First-principles data

Q: What does DFT-PBEsol give for cubic ordered Mg0.75Cd0.25 in Pm-3m?
A: The lattice constant a is 4.403 Å, the density is 3.605 g/cm³, the mean distance to the nearest neighbour is 3.114 Å, the shortest distance from Mg to its first shell of neighbours is 3.114 Å and the longest distance from Mg to its first shell of neighbours is 3.114 Å.

Task: estimate the DFT-PBE result for tetragonal Zr2FeB2 in P4/mbm (+1.2% [001]/[100] shear strain).
Answer: density of states within about 0.2 eV of the Fermi level 0.363 states/eV per atom, spin polarisation near the Fermi level 1.34 %, largest spin moment on one atom 0.489 μB, energy relative to the unstrained cell 0.923 meV/atom and shear stress 1.942 GPa

Task: estimate the PET-MAD-S 1.6 (machine-learned potential) result for monoclinic In4Ga4P5As3 in Cm (Cm site ordering, fraction of unlike pairs = 50%).
Answer: formation energy -0.40 eV per atom

Q: What does DFT-PBE give for cubic HfCo2 in Fd-3m (external pressure of 3 GPa)?
A: The lowest optical phonon at the zone centre (negative if imaginary) is 104.0 cm⁻¹.